Computed values

* Sr3Ga2As4 (strontium gallium arsenide) [#15], temperature: 300 K: r²SCAN+rVV10 lattice contribution to the thermal conductivity 1.8 W/(m·K), isotopically pure lattice thermal conductivity 1.8 W/(m·K), phonon thermal conductivity κph in grains of size 100 nm 1.3 W/(m·K), thermal diffusivity of the lattice 1.2 mm²/s, constant-volume volumetric heat capacity ρc_v 1.49 MJ/(m³ K), heat-capacity-weighted anharmonic phonon linewidth as a percentage of frequency 1.7